{"compound": "Hf2MoAg", "space_group": "Fm-3m", "method": "PET-OMAD-S (machine-learned potential)", "remark": "without LO-TO splitting", "highest Γ-point phonon frequency [cm^-1]": 167}
{"compound": "GdScO2", "space_group": "R-3m", "system": "at 12 GPa", "method": "r2SCAN", "remark": "without LO-TO splitting", "highest Γ-point phonon frequency [cm^-1]": 692}
{"compound": "Sn₃Ni₂Cu₄Sb₃", "space_group": "R32, #155", "system": "+1% biaxial strain in the (11-20) plane", "method": "PET-OMat-S (machine-learned potential)", "remark": "without LO-TO splitting", "highest Γ-point phonon frequency [cm^-1]": 223}
{"compound": "Au₂Ni₄MnMgN₂", "space_group": "I4/mmm, #139", "system": "-2% biaxial strain in the (100) plane", "method": "r2SCAN", "remark": "not the ground state; without LO-TO splitting", "highest Γ-point phonon frequency [cm^-1]": 691}
{"compound": "PdPt₃Y₂Si₂", "space_group": "P3m1, #156", "method": "PBEsol", "remark": "without LO-TO splitting", "highest Γ-point phonon frequency [cm^-1]": 293}
{"compound": "Ni₂LaCaSi₄", "space_group": "Amm2, #38", "system": "+3% biaxial strain in the (100) plane, other dimensions held", "method": "PBEsol", "remark": "without LO-TO splitting", "highest Γ-point phonon frequency [cm^-1]": 363}
{"compound": "Mg2CoSn", "space_group": "P63/mmc", "system": "-1% uniaxial strain along [11-20]", "method": "PBEsol", "remark": "without LO-TO splitting", "highest Γ-point phonon frequency [cm^-1]": 291}
{"compound": "Nb₃HfSe₆", "space_group": "R-3, #148", "method": "PBEsol", "remark": "without LO-TO splitting", "highest Γ-point phonon frequency [cm^-1]": 271}
{"compound": "Nb2AgC", "space_group": "R-3m", "method": "GAM", "remark": "without LO-TO splitting", "highest Γ-point phonon frequency [cm^-1]": 622}
{"compound": "B2 GaCo", "space_group": "Pm-3m, #221", "system": "at 3 GPa", "method": "PET-OMAD-S (machine-learned potential)", "remark": "without LO-TO splitting", "highest Γ-point phonon frequency [cm^-1]": 246}
{"compound": "bcc SF6", "space_group": "Im-3m", "system": "at 2 GPa", "method": "r2SCAN+D3(BJ)", "remark": "without LO-TO splitting", "highest Γ-point phonon frequency [cm^-1]": 880}
{"compound": "InAl5AsSb5", "space_group": "P3m1", "system": "at 3 GPa", "method": "r2SCAN", "remark": "without LO-TO splitting", "highest Γ-point phonon frequency [cm^-1]": 379}